Calculated properties

GaPbNi4Mn2 (R-3m, #166)
functional: r2SCAN
average DOS within approximately ±0.2 eV of the Fermi level: 0.481 states/eV per atom
spin polarization ratio near the Fermi energy: -19.89 %
highest spin moment of any atom: 3.769 Bohr magnetons

Ag2Te (disilver telluride) (F-43m, #216)
functional: PBE
remark: doubtful: the average over energy may be far from the value at the Fermi level itself, and can even change the other way
average DOS within approximately ±0.2 eV of the Fermi level: 0.112 states/eV per atom

ScN (scandium(III) nitride) (Fm-3m, #225), constrained to the NbN lattice
functional: PBEsol
average DOS within approximately ±0.2 eV of the Fermi level: 0.037 states/eV per atom
Hill shear modulus: 193.8 GPa
modulus of elasticity (Hill average): 471.0 GPa
elastic tensor component C11: 571.3 GPa
elastic tensor component C12: 128.2 GPa
elastic tensor component C44: 177.1 GPa

Rh3Ru5 (Im-3m, #229)
functional: WC
remark: doubtful
average DOS within approximately ±0.2 eV of the Fermi level: 1.996 states/eV per atom

ScTaB2 (Pmn21), +1.5% biaxial strain in the (010) plane, other dimensions held
functional: LDA
average DOS within approximately ±0.2 eV of the Fermi level: 0.534 states/eV per atom

Ga2MgNaGe2 (P3m1, #156)
functional: AM05
average DOS within approximately ±0.2 eV of the Fermi level: 0.273 states/eV per atom

alpha-cesium trichlorochromate(II) (P63/mmc, #194), moments aligned ferromagnetically
functional: PBEsol
average DOS within approximately ±0.2 eV of the Fermi level: 0.641 states/eV per atom
spin polarization ratio near the Fermi energy: 100 %
highest spin moment of any atom: 3.443 Bohr magnetons
experiment: CsCrCl3 (phase not stated): ordered moment = 3.2 μB (for Cr, neutron diffraction)

Al2NiAg (Pmm2, #25), pressure: 16 GPa
functional: r2SCAN
average DOS within approximately ±0.2 eV of the Fermi level: 0.353 states/eV per atom
average Fermi velocity: 6.870 10⁵ m/s

Fe2O3 (diiron trioxide) (R-3c, #167), under biaxial strain of -4.5% in the (0001) plane, other dimensions fixed
functional: PBEsol
average DOS within approximately ±0.2 eV of the Fermi level: 0.699 states/eV per atom
spin polarization ratio near the Fermi energy: -99.33 %
highest spin moment of any atom: 0.919 Bohr magnetons
average in-plane stress (σ_xx + σ_yy)/2 (tensile > 0): -34.93 GPa
experiment: unstrained Fe2O3 (hematite, R-3c): ordered moment = 4.9 μB (for Fe, bulk)

W3GeSi5 (Cm, #8), biaxially strained by +3.6% in the (001) plane
functional: PBE+SOC
average DOS within approximately ±0.2 eV of the Fermi level: 0.190 states/eV per atom

Ge2Au2Te5 (P-3m1), on the lattice of Ge2Sc2Te5
functional: r2SCAN
average DOS within approximately ±0.2 eV of the Fermi level: 0.569 states/eV per atom

face-centered cubic elemental tin
functional: LAK
average DOS within approximately ±0.2 eV of the Fermi level: 0.513 states/eV per atom
average Fermi velocity: 15.43 10⁵ m/s